Simulation summary

HISS gives Co2Ni2GeSi3 (110) (Fmm2) (8.8 Å thin film) a calculated energy gap of 0.00 eV.
HISS gives V8Cr (101) (I4/mmm) (11.1 Å thin film) a calculated energy gap of 0.00 eV.